Simulation summary

| compound | space group | case | method | remark | result |
|---|---|---|---|---|---|
| initially bare Cu(111), after adsorbing 13.7 H per nm² | - | 0.66 nm² cell | rev-vdW-DF2//r2SCAN+rVV10 | r2SCAN+rVV10 missed its lab check on level shifts | work function 5.05 eV; change in work function from the unmodified surface -0.01 eV |
| overlayer of H atoms on TiSi(210) (Si termination, b < c < a) | - | periodic surface cell of 0.97 square nanometres | rev-vdW-DF2 | - | work function (14.4 per nm²) 4.36 eV; mean Bader charge per adsorbate (14.4 per nm²) -0.57 e; work function (16.4 per nm²) 4.41 eV; mean Bader charge per adsorbate (16.4 per nm²) -0.55 e; work function (20.5 per nm²) 4.46 eV; mean Bader charge per adsorbate (20.5 per nm²) -0.56 e |
| Cl/Pd(110) with 1.2 Cl atoms nm⁻² adsorbed on the originally clean surface | - | in-plane supercell area: 0.86 nm2 | r2SCAN+rVV10 | its electronic state is in doubt; r2SCAN+rVV10's magnetism here may be an artefact; this method missed its lab check on level shifts | work function 5.14 eV; change in work function from the unmodified surface 0.39 eV |
| one Ag atom on free-standing pristine graphene | - | where it lands, in a periodic sheet of 72 atoms | r2SCAN+rVV10 | - | work function (on the atom's side) 4.35 eV |
| surface-bound CH3C on the (10-11) facet of ruthenium | - | periodic surface cell of 0.93 square nanometres | rev-vdW-DF2 | - | work function (5.4 per nm²) 3.99 eV; mean Bader charge per adsorbate (5.4 per nm²) -0.51 e; work function (6.5 per nm²) 3.89 eV; mean Bader charge per adsorbate (6.5 per nm²) -0.49 e; work function (7.6 per nm²) 3.81 eV; mean Bader charge per adsorbate (7.6 per nm²) -0.48 e |
| F/Ir(111) adlayer system with atomic F | - | periodic surface cell of 1.03 square nanometres | rev-vdW-DF2 | - | work function (1.0 per nm²) 6.08 eV; mean Bader charge per adsorbate (1.0 per nm²) -0.57 e; work function (3.9 per nm²) 6.85 eV; mean Bader charge per adsorbate (3.9 per nm²) -0.51 e; work function (5.8 per nm²) 7.30 eV; mean Bader charge per adsorbate (5.8 per nm²) -0.50 e |
| initially bare Pt(111), after adsorbing 15.0 O per nm² | - | 0.80 nm² cell | r2SCAN+rVV10 | a rebuilt layer, which a real surface needn't reach; r2SCAN+rVV10's magnetism here may be an artefact; this method missed its lab check on level shifts | work function 6.27 eV; change in work function from the unmodified surface 0.48 eV |
| Al (aluminum) | Fm-3m | free-standing 1.2 nm thick (100) film, 6 monolayers | PBEsol on rescaled r2SCAN geometries | this method missed its lab check on elements' work functions | work function 4.29 eV |
| an adlayer of atomic N on W(110) | - | 1.14 nm² cell | rev-vdW-DF2 | - | work function (8.8 per nm²) 5.58 eV; mean Bader charge per adsorbate (8.8 per nm²) -1.27 e; work function (10.5 per nm²) 5.71 eV; mean Bader charge per adsorbate (10.5 per nm²) -1.27 e; work function (12.3 per nm²) 5.86 eV; mean Bader charge per adsorbate (12.3 per nm²) -1.30 e |
| Mo | Im-3m | free-standing 0.67 nm thick (110) film, 3 atomic layers, with 7.1 N atoms/nm² adsorbed in an ordered layer on the top face | RPBE on rescaled r2SCAN geometries | this method missed its lab check on elements' work functions | work function (mean of the top and bottom faces) 4.88 eV |
| TiSi2 | Fddd | free-standing 0.64 nm thick (001) film, with a the shortest axis and c the longest, 3 atomic layers, with 5.1 N atoms/nm² adsorbed in an ordered layer on the top face | PBEsol on rescaled r2SCAN geometries | this method missed its lab check on elements' work functions | work function (mean of the top and bottom faces) 4.08 eV |
| (110) facet of CoAl, Al/Co-terminated, with adsorbed Al atoms | - | periodic surface cell of 0.91 square nanometres | rev-vdW-DF2 | - | work function (1.1 per nm²) 4.62 eV; mean Bader charge per adsorbate (1.1 per nm²) 0.82 e; work function (4.4 per nm²) 4.44 eV; mean Bader charge per adsorbate (4.4 per nm²) 0.72 e; work function (6.6 per nm²) 4.49 eV; mean Bader charge per adsorbate (6.6 per nm²) 0.69 e |
| pseudomorphic Re on Ir(111) | - | 2 monolayers | r2SCAN+rVV10 | - | work function 5.20 eV; shortest distance from the first layer to substrate Ir 2.71 Å; Bader charge per atom of the first layer 0.31 e; magnitude of the top layer's Hirshfeld spin moment per atom 0.00 μB; top layer's d-band centre relative to the Fermi level -0.51 eV |
| Co | Fm-3m | free-standing 0.2 nm thick (111) film, 1 atomic layer | RPBE on rescaled PBEsol geometries | this method missed its lab check on elements' work functions | work function 4.80 eV |
| OH* on Al/Sc-terminated Al3Sc(111) | - | periodic surface cell of 1.16 square nanometres | rev-vdW-DF2 | the surface itself rearranges; at best metastable in rev-vdW-DF2 | work function (15.5 per nm²) 3.00 eV |
| layer of Cl(ads) on Si-terminated hex-MoSi2(10-11) | - | periodic surface cell of 1.07 square nanometres | rev-vdW-DF2 | the surface itself rearranges; at best metastable in rev-vdW-DF2; may be far too high, as forms that rebuild the surface were set aside | work function (13.1 per nm²) 5.62 eV; mean Bader charge per adsorbate (13.1 per nm²) -0.68 e |